Calculations on Zr segregated at the Σ3 (112)[1-10] symmetric tilt grain boundary in fcc Cu (substituting on the most open Cu site, one solute atom per 0.63 nm²) with r2SCAN (remark: this method missed its lab check) yield an energy of the segregated solute minus that of the solute on a substitutional site in bulk Cu of -0.45 eV.